When ordered SiTe0.5S0.5 (P1, no. 1) is calculated with r2SCAN+rVV10, the E_f is -0.24 eV/atom.